Compound	Symmetry	Theory	net magnetic moment μ [μ_B/atom]
Tl<sub>3</sub>P<sub>11</sub>	Pbcn	r2SCAN	0.00